Computed values

PET-MAD-S 1.6 (machine-learned potential) run on Hf-Rh-In compound Hf4RhIn in P4/mmm, tetragonal finished: formation energy = -0.44 eV atom⁻¹
MACE-MPA-0 (machine-learned potential) run on ordered Tl2Sb0.5P0.5Bi in I-4, tetragonal finished: compression modulus = 32 GPa
PBEsol run on ordered KBaAs0.5P0.5 in P-4m2, tetragonal finished: cell volume per atom = 36.9 A^3/atom
r²SCAN+D3(BJ) run on ordered BiTa0.5Nb0.5O4 in C2, monoclinic finished: cell volume per atom = 13.0 A^3/atom